Calculated properties

Q: What does r²SCAN with HSE06 band edges give for Ti on Cu's site in Cu2O [Pn-3m] (remark: spin-orbit coupling matters here, and is left out; less sure for a partly filled d or f shell; this method missed its lab check)?
A: The (+/2+) charge transition level above the VBM is 0.84 eV and the (+/2+) charge transition level below the CBM is 1.20 eV.

Task: estimate the optB88-vdW//rev-vdW-DF2 result for SiIN(CH3)2 adsorbed on Si-terminated HfSi(210) (axes b < c < a) (remark: the same calculation in rev-vdW-DF2 missed its lab check; some starts fell apart, so it may be short-lived).
Answer: formation energy relative to CH4(g), NH3(g), SiH4(g), HI(g) and H2(g) -1.09 eV

Q: What does ωB97M-V/SMD//B3LYP-D4 give for the aqueous cleavage of the Ta-O bond of TaO(OH)2-OTaO(OH)2 (a cluster model of Ta2O5) by H2SO4 (3 further explicit waters, etchant at 1 mol/L, its parts already together, a path on which the metal first binds the new group) (remark: this method missed its lab check; includes the metal's uptake of water; the metal may hold too few waters; forms with a further bridge, which can be much lower, were left out)?
A: The Gibbs free energy of the fourth transition state (Ta-O bond cleavage) relative to the separated reactants at 25 °C is -81.7 kJ mol⁻¹ and the Gibbs energy ΔG of the post-reactive complex relative to the reactants at infinite separation (25 °C) is -84.5 kJ mol⁻¹.

Q: What does PBE0-D3(BJ)//ωB97X-D3(BJ) give for the Ir⁺ + SiH3 + 2e⁻ product channel in the electron ionization of gas-phase Ir(SiH3) (remark: not checked against measurements; a ground state's spin is unsure)?
A: The thermodynamic threshold (T = 0 K) is 11.88 eV.